formula & symmetry & theory & result \\
\hline
B2 TiCo & - & r2SCANh & Ti spin moment 0.45 Bohr magnetons; Co spin moment 1.68 Bohr magnetons \\
cubic Pd2TiIn & Fm-3m & r2SCAN+D3 & Ti spin moment 0.00 Bohr magnetons \\
half-Heusler TiCoSb & F-43m & vdW-DF3-opt2 & Ti spin moment 0.00 Bohr magnetons; Co spin moment 0.00 Bohr magnetons \\
trigonal titanium dibromide & P-3m1 & vdW-DF3-opt2 & Ti spin moment 1.22 Bohr magnetons \\
hexagonal Ti2Ga & P6_3/mmc & revPBE & Ti spin moment 0.00 Bohr magnetons \\
C14 TiMn2 & - & BEEF-vdW & Ti spin moment 0.14 Bohr magnetons; Mn spin moment 0.98 Bohr magnetons \\
B19 TiPd & Pmma & r2SCAN+D3 & Ti spin moment 0.67 Bohr magnetons \\
Magnéli phase tetratitanium heptoxide & - & optB86b-vdW & Ti spin moment 0.25 Bohr magnetons \\